First-principles data

| compound | symmetry | method | distance to the next valence band [eV] |
|---|---|---|---|
| Na2Zn(CO3)2 | R-3 | r2SCAN meta-GGA | 0.09 |
| Rb<sub>4</sub>Y<sub>3</sub>InO<sub>8</sub> | R-3m | r2SCAN meta-GGA | 0.00 |